- ordered Ga1.5Al4.5O8N (P1), far configuration: LDA net spin magnetization integrated over the cell 2 Bohr magnetons, maximum spin magnetic moment on a single atom 0.891 Bohr magnetons